DFT results

r2SCAN gives a silicon-for-aluminum substitution (Si_Al) (site 3 of 6) in Al3GaN3P in #8 (1 out of 12) a computed gap between the highest occupied and lowest unoccupied levels of 0.000 eV.
PBEsol gives an arsenic-for-oxygen substitution (As_O) in reidite (ZrSiO4) (1 out of 16) a computed gap between the highest occupied and lowest unoccupied levels of 0.345 eV.
PBE0 gives a magnesium-for-manganese substitution (Mg_Mn) in MnRb2F5 in #123 (1 out of 4) a computed gap between the highest occupied and lowest unoccupied levels of 3.105 eV, a total magnetization of the cell of 3 μ_B and a max. atomic spin moment m_s of 3.468 μ_B.
HSE06 gives a neutral fluorine interstitial (F_i) in CoCdC2O6 in #148 (simulation box of 40 atoms) a computed gap between the highest occupied and lowest unoccupied levels of 3.062 eV, a total magnetization of the cell of 9 μ_B and a max. atomic spin moment m_s of 2.719 μ_B.
AM05 predicts that a molybdenum-for-gallium substitution (Mo_Ga) in chalcopyrite GaCuSe2 (doped with 12.5% molybdenum) has a computed gap between the highest occupied and lowest unoccupied levels of 0.000 eV.
PBEsol gives a germanium-for-gallium substitution (Ge_Ga) (site 1 of 2) in Al3Ga2In2N7 in #160 (1 out of 6) a computed gap between the highest occupied and lowest unoccupied levels of 0.000 eV.
LDA predicts that a neutral Pb-on-S antisite (site 2 of 3) in Pb5CdS6 in P-3m1 (36-atom cell) (remark: doubtful: the moment doesn't fit the electron count, so bands are partly filled on this k-mesh) has a computed gap between the highest occupied and lowest unoccupied levels of 0.000 eV.
vdW-DF-cx predicts that an arsenic-for-sulfur substitution (As_S) (site 1 of 4) in ordered Cd0.5Hg0.5S0.5Se0.5 in #8 (1 out of 8) has a computed gap between the highest occupied and lowest unoccupied levels of 0.000 eV.
WC predicts that a nickel-for-copper substitution (Ni_Cu) in GaHg2CuTe4 in #121 (1 out of 4) has a computed gap between the highest occupied and lowest unoccupied levels of 0.000 eV.
MS-PBEl gives a silicon-for-indium substitution (Si_In) in InHg2CuS4 in #31 (1 out of 4) a computed gap between the highest occupied and lowest unoccupied levels of 0.000 eV.
M08-HX gives a neutral tellurium-on-astatine antisite defect (Te_At) (5-fold site) in Rb2TeAt6 in #87 (simulation box of 36 atoms) a computed gap between the highest occupied and lowest unoccupied levels of 3.092 eV, a total magnetization of the cell of 1 μ_B and a max. atomic spin moment m_s of 0.648 μ_B.
DD-r²SCANH gives Ir substituting for Hg in HgO in P3221 (1 in 12) a computed gap between the highest occupied and lowest unoccupied levels of 0.779 eV, a total magnetization of the cell of 1 μ_B and a max. atomic spin moment m_s of 0.593 μ_B.
LDA gives In3Al4As5Sb2 in Cm a computed gap between the highest occupied and lowest unoccupied levels of 0.093 eV.
HSE12s predicts that a potassium-for-barium substitution (K_Ba) in OsBa2HO6 in #8 (1 out of 10) (remark: not the ground state) has a computed gap between the highest occupied and lowest unoccupied levels of 1.329 eV, a total magnetization of the cell of 4 μ_B and a max. atomic spin moment m_s of 0.471 μ_B.
PBEsol predicts that a neutral platinum-on-antimony antisite defect (Pt_Sb) in PtFeHf2Sb2 in #122 (simulation box of 24 atoms) has a computed gap between the highest occupied and lowest unoccupied levels of 0.000 eV.
revTPSS gives an aluminum-for-boron substitution (Al_B) (site 3 of 5) in B5N3As2 in #8 (doped with 6.67% aluminum) a computed gap between the highest occupied and lowest unoccupied levels of 0.000 eV.
HSE06 predicts that In8P4As3Sb in P3m1 has a computed gap between the highest occupied and lowest unoccupied levels of 0.016 eV and a computed largest energy gap near the Fermi level of 0.235 eV.
LDA gives a neutral H interstitial in In7P3As4 in Imm2 (28-atom cell) a computed gap between the highest occupied and lowest unoccupied levels of 0.000 eV.
HSEsol gives a neutral Bi-on-Tl antisite (site 1 of 2) in ScTl2BiSe4 in P2/m (32-atom cell) a computed gap between the highest occupied and lowest unoccupied levels of 0.276 eV, a total magnetization of the cell of 0.000 μ_B and a max. atomic spin moment m_s of 0.000 μ_B.
r2SCAN predicts that Ga4Ru4Ba3 in #121 has a computed gap between the highest occupied and lowest unoccupied levels of 0.000 eV.
HSE06 predicts that Sn substituting for Bi (site 1 of 4) in Bi8Te3 in R-3m (4.17% Sn) has a computed gap between the highest occupied and lowest unoccupied levels of 0.000 eV.
HSE06 gives a bromine-for-sulfur substitution (Br_S) (site 1 of 2) in ordered PbS0.4Se0.2Te0.4 in #44 (doped with 10% bromine) a computed gap between the highest occupied and lowest unoccupied levels of 0.000 eV.
HSE06 gives a gold-for-silver substitution (Au_Ag) in AgLaO in #129 (1 out of 8) a computed gap between the highest occupied and lowest unoccupied levels of 0.000 eV.
r²SCAN+SOC gives a selenium-for-tellurium substitution (Se_Te) (3-fold site) in Sb4Te3 in #166 (doped with 16.7% selenium) a computed gap between the highest occupied and lowest unoccupied levels of 0.105 eV.